Simulation summary

gaseous HfH2, name: hafnium dihydride
functional: ωB97X-D3(BJ)
net atomic charge of hafnium in the Hirshfeld scheme: 0.41 e
per-atom H Hirshfeld charge: -0.21 e

gaseous Hf(MeCp)(NMe2)3, name: tris(dimethylamido)(methylcyclopentadienyl)hafnium
functional: ωB97X-D3(BJ)
net atomic charge of hafnium in the Hirshfeld scheme: 0.63 e
net Hirshfeld charge on the C₅H₄Me ligand: -0.05 e
lowest Hirshfeld charge on a single dimethylamido ligand: -0.21 e
highest Hirshfeld charge on an NMe2 ligand: -0.19 e

gaseous Hf(vinyl)(OMe)3⁻, doublet, anion of: trimethoxo(vinyl)hafnium
functional: ωB97X-D3(BJ)
remark: the ion is at best metastable
net atomic charge of hafnium in the Hirshfeld scheme: 0.46 e
Hirshfeld charge on the vinyl group: -0.38 e
lowest Hirshfeld charge on a single methoxo ligand: -0.36 e
most positive Hirshfeld (stockholder) charge on a coordinated methoxy group: -0.33 e
Hirshfeld spin density on Hf: 0.74
Hirshfeld spin density on the vinyl ligand: 0.05

gaseous Hf(NMe2)⁺, singlet, cation of: (dimethylamido)hafnium
functional: ωB97X-D3(BJ)
net atomic charge of hafnium in the Hirshfeld scheme: 0.87 e
Hirshfeld charge of the dimethylamido group: 0.13 e

gaseous HfCl2(OMe)⁻, singlet, anion of: dichloro(methoxo)hafnium
functional: ωB97X-D3(BJ)
net atomic charge of hafnium in the Hirshfeld scheme: 0.02 e
per-atom Cl Hirshfeld charge: -0.36 e
methoxy group Hirshfeld charge q(OMe): -0.31 e

gaseous HfCl4(PMe3)⁻, doublet, anion of: tetrachloro(trimethylphosphine)hafnium
functional: ωB97X-D3(BJ)
net atomic charge of hafnium in the Hirshfeld scheme: 0.29 e
lowest Cl Hirshfeld atomic charge: -0.35 e
most positive stockholder (Hirshfeld) charge of any Cl atom: -0.32 e
Hirshfeld charge on the trimethylphosphine ligand: 0.04 e
Hirshfeld spin density on Hf: 0.72
minimum stockholder (Hirshfeld) spin population at an individual Cl atom: 0.02

gaseous HfCl3(StBu), name: (tert-butanethiolato)trichlorohafnium
functional: ωB97X-D3(BJ)
net atomic charge of hafnium in the Hirshfeld scheme: 0.59 e
lowest Cl Hirshfeld atomic charge: -0.19 e
most positive stockholder (Hirshfeld) charge of any Cl atom: -0.17 e
Hirshfeld charge on the tert-butanethiolato ligand: -0.05 e

gaseous Hf(OH), name: hydroxohafnium
functional: ωB97X-D3(BJ)
net atomic charge of hafnium in the Hirshfeld scheme: 0.18 e
Hirshfeld charge on the hydroxyl group: -0.18 e
Hirshfeld spin density on Hf: 1.00
spin population (Hirshfeld) of the hydroxido ligand: 0.00

gaseous HfCl4(PH3)⁻, doublet, anion of: tetrachloro(phosphine)hafnium
functional: ωB97X-D3(BJ)
net atomic charge of hafnium in the Hirshfeld scheme: 0.30 e
lowest Cl Hirshfeld atomic charge: -0.34 e
most positive stockholder (Hirshfeld) charge of any Cl atom: -0.33 e
Hirshfeld partial charge on the phosphine ligand: 0.03 e
Hirshfeld spin density on Hf: 0.63
minimum stockholder (Hirshfeld) spin population at an individual Cl atom: 0.02

gaseous Hf(OtBu)3⁺, singlet, cation of: tris(tert-butoxo)hafnium
functional: ωB97X-D3(BJ)
net atomic charge of hafnium in the Hirshfeld scheme: 1.15 e
Hirshfeld charge on each tert-butoxo ligand: -0.05 e

gaseous Hf(OEt)3⁻, singlet, anion of: triethoxohafnium
functional: ωB97X-D3(BJ)
net atomic charge of hafnium in the Hirshfeld scheme: 0.12 e
Hirshfeld charge on each ethoxo ligand: -0.37 e

gaseous Hf(CF3)(OMe)3⁺, doublet, rearranged, cation of: trimethoxo(trifluoromethyl)hafnium
functional: ωB97X-D3(BJ)
net atomic charge of hafnium in the Hirshfeld scheme: 0.83 e
Hirshfeld spin density on Hf: 0.01

gaseous HfBr(NMe2)3⁺, doublet, cation of: bromotris(dimethylamido)hafnium
functional: ωB97X-D3(BJ)
net atomic charge of hafnium in the Hirshfeld scheme: 0.71 e
net atomic charge of bromine in the Hirshfeld scheme: -0.15 e
lowest Hirshfeld charge on a single dimethylamido ligand: 0.00 e
highest Hirshfeld charge on an NMe2 ligand: 0.42 e
Hirshfeld spin density on Hf: 0.00
Hirshfeld spin density on Br: 0.01

gaseous HfMe⁻, triplet, anion of: methylhafnium
functional: ωB97X-D3(BJ)
remark: more diffuse functions might bind the anion more; the ion is at best metastable
net atomic charge of hafnium in the Hirshfeld scheme: -0.58 e
Hirshfeld (stockholder) charge of the coordinated methyl group: -0.42 e
Hirshfeld spin density on Hf: 1.95
net Hirshfeld spin population (α − β) on Me: 0.05

gaseous HfCpF2⁺, singlet, cation of: (cyclopentadienyl)difluorohafnium
functional: ωB97X-D3(BJ)
net atomic charge of hafnium in the Hirshfeld scheme: 1.12 e
cyclopentadienyl Hirshfeld charge q(Cp): 0.33 e
per-atom F Hirshfeld charge: -0.23 e

gaseous HfCl3(OiPr)⁺, doublet, cation of: trichloro(isopropoxo)hafnium
functional: ωB97X-D3(BJ)
net atomic charge of hafnium in the Hirshfeld scheme: 0.78 e
per-atom Cl Hirshfeld charge: -0.10 e
Hirshfeld charge q(OiPr): 0.52 e
Hirshfeld spin density on Hf: 0.02
Hirshfeld spin density on each chlorine atom: 0.00
integrated Hirshfeld spin density on the isopropoxy group: 0.95

gaseous HfF4(NCMe), name: (acetonitrile)tetrafluorohafnium
functional: ωB97X-D3(BJ)
net atomic charge of hafnium in the Hirshfeld scheme: 0.90 e
per-atom F Hirshfeld charge: -0.29 e
Hirshfeld charge on the acetonitrile ligand: 0.26 e

gaseous HfF(NMe2)2⁻, singlet, anion of: bis(dimethylamido)fluorohafnium
functional: ωB97X-D3(BJ)
net atomic charge of hafnium in the Hirshfeld scheme: 0.12 e
net atomic charge of fluorine in the Hirshfeld scheme: -0.35 e
Hirshfeld charge per dimethylamido ligand: -0.38 e

gaseous HfF(NMe2)⁺, doublet, cation of: (dimethylamido)fluorohafnium
functional: ωB97X-D3(BJ)
net atomic charge of hafnium in the Hirshfeld scheme: 1.06 e
net atomic charge of fluorine in the Hirshfeld scheme: -0.20 e
Hirshfeld charge of the dimethylamido group: 0.14 e
Hirshfeld spin density on Hf: 0.97
Hirshfeld spin density on F: 0.01
Hirshfeld spin population of the NMe2 group: 0.02

gaseous Hf(SH)2, name: bis(sulfanyl)hafnium
functional: ωB97X-D3(BJ)
net atomic charge of hafnium in the Hirshfeld scheme: 0.35 e
Hirshfeld charge on each SH ligand: -0.18 e

gaseous HfH3⁺, singlet, cation of: hafnium trihydride
functional: ωB97X-D3(BJ)
net atomic charge of hafnium in the Hirshfeld scheme: 1.30 e
per-atom H Hirshfeld charge: -0.10 e

gaseous HfF4(NH3)⁺, doublet, in loosely held pieces, cation of: amminetetrafluorohafnium
functional: ωB97X-D3(BJ)
net atomic charge of hafnium in the Hirshfeld scheme: 1.13 e
lowest F Hirshfeld atomic charge: -0.24 e
most positive stockholder (Hirshfeld) charge of any F atom: -0.22 e
Hirshfeld spin density on Hf: 0.00
Hirshfeld spin density on each fluorine atom: 0.00

gaseous HfCp2(OH)2, name: bis(cyclopentadienyl)dihydroxohafnium
functional: ωB97X-D3(BJ)
net atomic charge of hafnium in the Hirshfeld scheme: 0.60 e
Hirshfeld charge per Cp ligand: -0.04 e
net charge of each hydroxo group from Hirshfeld population analysis: -0.26 e

gaseous HfO(OH)⁻, singlet, anion of: hydroxooxohafnium
functional: ωB97X-D3(BJ)
net atomic charge of hafnium in the Hirshfeld scheme: -0.09 e
net Hirshfeld charge on the single-atom oxygen ligand of the central hafnium: -0.60 e
Hirshfeld charge on the hydroxyl group: -0.31 e